formula & symmetry & case & experiment & method & remark & result \\
\hline
hexagonal ordered W₀.₇₅Mo₀.₂₅Te₂ & P6̄m2, no. 187 & - & - & rVV10 & doubtful & hole mass (harmonic mean over directions) 1.413 m_e \\
ZrMoS4 & P-6m2 & - & - & LDA & without LO-TO splitting & highest zone-center phonon 428 cm-1 \\
Rb2HgF4 & I4/mmm & at 1 GPa & - & r²SCAN & - & volume 20 Å³/atom \\
hexagonal YGa₅ & P6/mmm, no. 191 & - & - & MACE-MPA-0 (machine-learned potential) & - & formation energy -0.2 eV/atom \\
rhombohedral LiMoSO & R3m, no. 160 & - & - & SCAN & - & density of states within about 0.2 eV of the Fermi level 0.348 states/eV per atom; mean Fermi velocity 4.974 10⁵ m/s \\
Y2AuAlTe5 & P3m1 & +2.4% biaxial strain in the (10-10) plane & - & rev-vdW-DF2 & - & lattice constant c 17.51 Å; density 6.242 g/cm³; mean distance to the nearest neighbour 2.877 Å; shortest distance from Y to its first shell of neighbours 2.946 Å; longest distance from Y to its first shell of neighbours 3.252 Å; strain normal to the (10-10) plane -1.256 % \\
monoclinic triiron tetraselenide & C2/m, no. 12 & spin-unpolarized & - & GGA-PBEsol & - & density of states within about 0.4 eV of the Fermi level 1.053 states/eV per atom \\
rhombohedral Mg₂HfSiO₆ & R3, no. 146 & - & - & MACE-MPA-0 (machine-learned potential) & - & volume 10 Å³/atom \\
tetragonal ordered NaTa₀.₅Nb₀.₅O₃ & P4mm, no. 99 & - & - & GGA-PBE & doubtful & hole mass (harmonic mean over directions) 1.732 m_e \\
tetragonal Ga₄Al₂P₃Sb₃ & P4̄m2, no. 115 & +2.4% [110] uniaxial strain & - & GGA-PBE & - & lattice constant a 4.177 Å; lattice constant c 17.48 Å; density 4.308 g/cm³; mean distance to the nearest neighbour 2.503 Å; shortest distance from Al to its first shell of neighbours 2.448 Å; longest distance from Al to its first shell of neighbours 2.645 Å \\
rhombohedral germanium monotelluride & - & - & - & GGA-PBEsol & - & elastic constant C33 58.58 GPa; elastic constant C44 43.08 GPa \\
trigonal InGa₂SbAs₂ & P3m1, no. 156 & - & - & PET-OMAD-S (machine-learned potential) & - & bulk modulus 54 GPa \\
orthorhombic MnRu & Amm2, no. 38 & - & - & vdW-DF-C09 & - & volume 12 Å³/atom \\
trigonal Hf₂Nb & P3̄m1, no. 164 & at p = 2 GPa & - & GGA-PBE & - & lattice constant a 3.197 Å; lattice constant c 14.19 Å; density 11.90 g/cm³; mean distance to the nearest neighbour 2.928 Å; shortest distance from Hf to its first shell of neighbours 2.967 Å; longest distance from Hf to its first shell of neighbours 3.197 Å \\
2H-zinc(II) sulfide & - & B4-type starting model & ZnS (phase not stated): formation enthalpy = -48.5 kcal/mol (298 K) & LDA & doubtful: it includes the strain energy of another functional's geometry & formation energy -0.9 eV/atom \\
Mg2ScGa3O8 & Cm & +0.75% biaxial strain in the (001) plane & - & MACE-MPA-0+D3(BJ) (machine-learned potential) & - & volume 11 Å³/atom \\
orthorhombic PrCo₈As₅ & Pmmn, no. 59 & - & - & GGA-PBE & - & formation energy -0.4 eV/atom \\
tetragonal As₂Te & P4/nmm, no. 129 & - & - & PBE+D3(BJ) & - & density of states within about 0.2 eV of the Fermi level 0.299 states/eV per atom \\
orthorhombic ZnSiN2 & Pna21 & +6.75% shear strain between [010] and [001] & - & GGA-PBE & - & electron effective mass 0.32 m_e \\
orthorhombic Ti₂MoNbRu₄ & Pmmm, no. 47 & - & - & PET-MAD-S 1.6 (machine-learned potential) & - & formation energy -0.4 eV/atom \\
tetragonal Ga₂AlP₃ & I4̄m2, no. 119 & using the Ga₂AlAs₃ cell parameters & - & GGA-PBE & - & mean distance to the nearest neighbour 2.484 Å; mean distance from the P site to its 4 nearest neighbours 2.488 Å \\
monoclinic Ir₃Ni₅Ge₂Si₆ & Pm, no. 6 & biaxial ε_∥ = -2%, (001) plane & - & GGA-PBE & - & lattice constant a 5.184 Å; lattice constant b 3.412 Å; lattice constant c 12.09 Å; density 9.196 g/cm³; mean distance to the nearest neighbour 2.335 Å; shortest distance from Ni to its first shell of neighbours 2.272 Å \\
orthorhombic Ba₃ZrTi₂O₉ & Pmm2, no. 25 & -1% [001] uniaxial strain & - & PET-OMAD-S (machine-learned potential) & - & volume 13 Å³/atom \\
tetragonal MgTiCo₆C₂ & P4/mmm, no. 123 & - & - & MACE-MPA-0 (machine-learned potential) & - & lowest optical phonon at the zone centre (negative if imaginary) 101.0 cm⁻¹ \\